| formula | symmetry | theory | remark | enthalpy of formation [eV/atom] |
|---|---|---|---|---|
| orthorhombic Ag$_{4}$ZnMgSi$_{2}$S$_{8}$ | Amm2 | SOGGA11 | doubtful: it includes the strain energy of another functional's geometry | -0.41 |